Simulation summary

* HfNbSi<sub>2</sub> (Pmc2<sub>1</sub>): DFT (r2SCAN) principal EFG component V<sub>zz</sub> at the Hf site -4.86 ×10²¹ V/m², electric field gradient asymmetry η at the hafnium nucleus 0.90, magnitude of C<sub>Q</sub>(Hf) 396 MHz, maximum hafnium nuclear quadrupole resonance (NQR) frequency 77.5 MHz, principal EFG component V<sub>zz</sub> at the Nb site -3.72 ×10²¹ V/m², electric field gradient asymmetry η at the niobium nucleus 0.62